DFT results

According to PET-OMAD-S (machine-learned potential), the (110) half-Heusler NaCdAs surface (t_film = 18.4 Å) has an E_surf of 0.36 J/m2.
At the mBEEF level, rhombohedral HfW₂Fe₉ in #166 shows a density of states N(E) averaged over approximately E_F ± 0.4 eV of 0.802 states/eV per atom, a spin polarisation near the Fermi level of -1.61 % and a maximum local spin moment of 2.473 μB.